Q: What does HSE06//r²SCAN+rVV10 give for initially bare tetragonal SrTiO3(001), SrO-ended, after replacing 0.8 O per nm² by 2 Br each (1.21 nm² cell)?
A: The shift of the vacuum level from the unmodified surface (against the potential deep in the slab) is 1.92 eV.

Task: estimate the HISS result for Rh incorporated on the Ti sublattice (Rh_Ti) in rutile TiO2 [P4_2/mnm] (net spin moment: 1 μB for charge 0, 0 μB for charge -1) (remark: depends on the cell's size; the host also self-traps holes; such barriers missed their lab check, and real ones can be far lower).
Answer: classical capture barrier from the configuration-coordinate curves (hole capture at charge -1) 0.21 eV and Marcus capture barrier (hole capture at charge -1) 0.18 eV

Task: estimate the TASK result for an O vacancy near the interface of amorphous HfO2 on monolayer WS2 (3.0 Å into the amorphous HfO2 from interface 2, at a site bonded to 4 Hf) (remark: one site in one model; one charge is only metastable; the same calculation in HSE06 missed its lab check).
Answer: transition level above valence band of monolayer WS2 (+1/0) 2.49 eV

Q: What does PBE0-D3(BJ) on r²SCAN+rVV10 geometries give for the reaction La-O + NH3 → La-NH2 + H-O of one molecule with one La-O bond in amorphous La2Si2O7 (at one 2.64 Å bond picked as typical, with the attacked La bonded to 8 O, and the leaving O to 1 Si and 3 La at angles of 94°, 98° and 113° to the bond) (remark: the same calculation in r2SCAN+rVV10 missed its lab check on reaction energies; a learned potential made the glass; other bonds change too; the search is unsure in glasses with a metal; the attacked bond doesn't fully break)?
A: The reaction energy (from the free gas and the empty glass, negative if favourable) is 1.00 eV.

Q: What does LAK on r²SCAN geometries give for an O atom (bonded to 2 Ga and 1 Zn; 2.98 Å from the defect) at an O vacancy holding two H (charge +2; as one H on metal and a hydroxyl; the missing O was bonded to 1 Ga and 2 Zn; nearest metals Ga at 1.7 Å, Zn at 2.1 Å, Zn at 2.1 Å, Zn at 2.9 Å and Zn at 3.8 Å) in amorphous Ga-Zn mixed oxide with a molar Ga-to-Zn ratio of 1:1 (remark: such values missed their lab check; a learned potential made the glass)?
A: The quadrupole coupling C_Q of ¹⁷O is 4.47 MHz.

Q: What does HSE06 give for C incorporated on the N sublattice neighboring Hf incorporated on the Al sublattice (C_N–Hf_Al) in wurtzite AlN (charge -1, spin 1/2, about Cs symmetry, nucleus: Al with 1 C at 1.90 Å and 3 N at 1.90 to 1.91 Å, 3.22 Å from the atom with the most spin)?
A: The quadrupole coupling eQVzz/h of ²⁷Al is -7.27 MHz, the field-gradient asymmetry η is 0.11, the net spin on the atom (in its Voronoi cell) is 0.006 electrons, the net s spin on the atom (in its PAW sphere) is 0.003 electrons and the net p spin on the atom (in its PAW sphere) is 0.002 electrons.

Q: What does r²SCAN give for an H atom (of a hydroxyl; nearest O at 0.979 and 2.19 Å; its O has Ga at 1.86 Å (which has 4 O), Ga at 2.00 Å (5 O)) at interstitial H (charge -1; as a hydroxyl; nearest metals Ga at 2.4 Å, Ga at 2.6 Å, Ga at 2.9 Å, Zn at 3.0 Å and Ga at 3.1 Å) in amorphous Ga-Zn mixed oxide with a molar Ga-to-Zn ratio of 2:1 (remark: such values missed their lab check, which had only other elements; a learned potential made the glass; metals trap two of the electrons)?
A: The quadrupole coupling C_Q of ²H is 0.254 MHz and the field-gradient asymmetry η is 0.09.

Task: estimate the DD-PBE0 on HSE06 geometries result for La incorporated on the Hf sublattice neighboring Y incorporated on the Hf sublattice (La_Hf–Y_Hf) in ordered Hf0.5Zr0.5O2 [Pc] (polar orthorhombic phase, Hf and Zr in alternate (001) planes, charge -1, spin 1/2, about C1 symmetry, nucleus: O with 2 Hf at 2.05 to 2.14 Å and 1 Zr at 2.16 Å, 4.58 Å from the atom with the most spin) (remark: this charge is never the stable one).
Answer: isotropic ¹⁷O hyperfine coupling a -3.70 MHz, axial ¹⁷O hyperfine coupling b (A∥ = a + 2b) -4.35 MHz, quadrupole coupling eQVzz/h of ¹⁷O 1.53 MHz and net spin on the atom (in its Voronoi cell) 0.025 electrons

Q: What does LAK on r²SCAN geometries give for a Ga atom (bonded to 4 O; 3.96 Å from the defect) at an O vacancy holding one H (charge +1; as H on metal; the missing O was bonded to 4 Zn; nearest metals Zn at 2.0 Å, Zn at 2.0 Å, Zn at 2.9 Å, Zn at 2.9 Å and Zn at 3.3 Å) in amorphous InGaZnO_x (In/Ga/Zn molar ratio 1/3/6) (remark: such values missed their lab check; a learned potential made the glass; the sign means little, as η is near 1)?
A: The quadrupole coupling C_Q of ⁷¹Ga is 9.8 MHz.

Task: estimate the r²SCAN result for BaSnO3 [Pm-3m] (cubic perovskite structure, in tension along [100], other stresses relaxed) (remark: past the first instability in r2SCAN).
Answer: transverse strain (along [010], at 22.5% tensile strain) -3.6 %, transverse strain (along [010], at 25% tensile strain) -3.8 %, transverse strain (along [010], at 27.5% tensile strain) -4.0 % and transverse strain (along [010], at 30% tensile strain) -4.2 %

Task: estimate the r²SCAN-D4//ωB97X-D3(BJ) result for the gas-phase ion-pair formation e⁻ + Sc(NEtMe)2(OH) → Sc(NEtMe)2⁺ (rearranged) + OH⁻ + e⁻ (remark: not checked against measurements).
Answer: thermochemical threshold energy at 0 K 8.57 eV

Q: What does r²SCAN+rVV10 give for the reaction P-O + CH3OH → P-OCH3 + H-O of one molecule with one P-O bond in phosphosilicate glass (P/Si molar ratio 0.125, simulated as Si32P4O74) (one site chosen for a low-lying TS, bond length 1.59 Å, attacked P neighbors: 4 O, leaving O neighbors: 1 P + 1 Si, P–O–Si angle: 136°) (remark: not checked against measurements; the glass is a bond-switching model)?
A: The energy of the molecule beside the bond before it reacts (relative to the free gas and the empty glass) is -0.51 eV.

Q: What does PBEsol give for the band of the torsion of OH bonded to Si (mixed with the C-O stretch of O bonded to Al and C; the lower in wavenumber of 2 such; one mode per cell) at the reacting site after the step O-SiMe3* + AlMe2(OiPr) → O-AlMe(OiPr)* + SiMe4 (earlier: SiMe3(NMe2) binds at O-H and loses NMe2 as HNMe2) on α-cristobalite SiO2(101) with a single-silanol density of 4.9 nm⁻² (supercell cross-section 1.6 nm²) (remark: not checked against measurements; the product may have lower forms; rough, from few k-points)?
A: The infrared intensity (per cell, summed over both in-plane directions) is 63 km/mol.

Task: estimate the HSE06 result for a Co interstitial (Co_i) in Aurivillius-phase Ta2Bi2SrO9 [Cmc2_1] (remark: a lower state may be missing; less sure for a partly filled d or f shell; an unsure finite-size correction; the host's gap is unsure; this method missed its lab check).
Answer: transition level above valence band (+5/+4) 0.38 eV and transition level below conduction band (+5/+4) 3.37 eV

Task: estimate the HISS result for a dangling bond on a Ge atom back-bonded to three Ge atoms, with H added, near the interface between SiO2 and Ge(001) (depth in Ge = 1.0 Å, relative to interface 2) (remark: one site in one model; a lower structure may be missing; not checked against measurements).
Answer: passivation reaction energy (negative if exothermic) exchanging atoms with H2 molecules (Fermi level at mid-gap of Ge) -0.67 eV

Task: estimate the r²SCAN result for PdCu [Pm-3m].
Answer: Bader charge of Cu (on the site beside 8 Pd and 6 Cu) 0.25 e and Bader charge of Pd (on the site beside 8 Cu and 6 Pd) -0.25 e

Task: estimate the harmonic transition-state theory on r²SCAN+rVV10//rev-vdW-DF2 result for the reaction Hf(CH3O)(MeCp)2(CH3)* + H* → Hf(MeCp)2(CH3)* + CH3OH* on Hf/N-terminated HfN(100) (remark: the same calculation in rev-vdW-DF2 missed its lab check on barriers; the barrier may be far too high, as the path may not begin at the reactant's lowest pose).
Answer: log10 of the forward rate constant in s⁻¹ (200 °C, per site at unit coverages) -20.3, log10 of the forward rate constant in s⁻¹ (300 °C, per site at unit coverages) -14.6, log10 of the forward rate constant in s⁻¹ (400 °C, per site at unit coverages) -10.6 and log10 of the backward rate constant in s⁻¹ (300 °C, per site at unit coverages) 3.7

Task: estimate the DD-r²SCAN result for the As vacancy (V_As) in zinc-blende AlAs (net spin moment: 0 μB for charge +3, 1 μB for charge +2) (remark: one charge is never the lowest (negative U); such barriers missed their lab check, and real ones can be far lower).
Answer: classical capture barrier from the configuration-coordinate curves (hole capture at charge +2) 0.01 eV and Marcus capture barrier (hole capture at charge +2) 0.00 eV

Task: estimate the binary-encounter-Bethe (BEB) theory on G0W0 levels//ωB97X-D3(BJ) result for gaseous LaCl3(PMe3) (name: trichloro(trimethylphosphine)lanthanum) (remark: not checked against measurements).
Answer: electron-impact ionization rate coefficient (Maxwellian electrons, kT = 2 eV) 8.2e-16 m³/s, electron-impact ionization rate coefficient (Maxwellian electrons, kT = 3 eV) 7e-15 m³/s, electron-impact ionization rate coefficient (Maxwellian electrons, kT = 5 eV) 4.5e-14 m³/s and electron-impact ionization rate coefficient (Maxwellian electrons, kT = 10 eV) 2.2e-13 m³/s

Task: estimate the r²SCAN-D4/SMD//B3LYP-D4 result for the wet-etch step in which OH⁻(aq) cleaves the Si-Si bond of SiH3-SiH3 (cluster model of Si) (extra explicit waters: 6, etchant: 1 M, mechanism: associative) (remark: this method missed its lab check; the change with temperature is unreliable).
Answer: log10 of the Eyring rate per bond in s⁻¹ (80 °C, 1 mol/L of etchant) 3.8

Q: What does r²SCAN give for Zr [P6_3/mmc] ([2-1-10] tensile deformation with full transverse and shear relaxation)?
A: The stiffness of the softest long-wavelength acoustic wave (at 4.4% tensile strain) is 19.6 GPa.

Task: estimate the harmonic transition-state theory on optB88-vdW//rev-vdW-DF2 result for the reaction Ru(dmpd)2* → Ru(CH3C(CH)CHC(CH2)CH3)(dmpd)* + H* on Ru(0001) precovered with 7.5 O per nm² (1.59 nm² cell, dmpd: 2,4-dimethylpentadienyl) (remark: the same calculation in rev-vdW-DF2 missed its lab check on clean surfaces' barriers; any barrier to entering the layer is left out; may be too fast, as any rise to the separated fragments isn't counted).
Answer: log10 of the reaction probability per collision from the gas (300 °C, if the layer doesn't block it) 0.0

Q: What does r²SCAN on HSE06 geometries give for F on O's site next to La on Hf's site in HfSiO4 [I41/amd] (charge -1, spin 1/2, about Cs symmetry) (remark: this charge is never the stable one)?
A: The net spin on all the F atoms is 0.00 electrons, the net spin on all the Hf atoms is 0.07 electrons, the net spin on all the La atoms is 0.00 electrons, the net spin on all the O atoms is 0.40 electrons and the net spin on all the Si atoms is 0.53 electrons.

Q: What does PBEsol on HSE06 geometries give for C incorporated on the Al sublattice neighboring Zn incorporated on the Al sublattice (C_Al–Zn_Al) in alpha-Al2O3 [R-3c] (charge -1, spin 1/2, about C1 symmetry, nucleus: Zn with 6 O at 1.92 to 2.20 Å, part of the defect, 2.84 Å from the atom with the most spin)?
A: The quadrupole coupling eQVzz/h of ⁶⁷Zn is 17.4 MHz and the net spin on the atom (in its Voronoi cell) is 0.002 electrons.